Computed values

trigonal Ti2Ni4ZnAl in P-3m1, under uniaxial strain of -3.6% in the [1-100] direction, other dimensions fixed by DFT-PBEsol → N(E) within ~0.2 eV of E_F 0.758 states/eV per atom, ΔE vs. the undeformed cell 14.80 meV per atom, uniaxial stress (tension positive) -10.71 GPa
trigonal Fe2Pt in P-3m1, 10 GPa by DFT-HSE06 → V/N 13.2 A^3/atom